{"compound": "MoW3Ge8", "space_group": "Immm", "method": "r2SCAN", "mean distance from Mo to its 10 nearest neighbours [Å]": 2.709}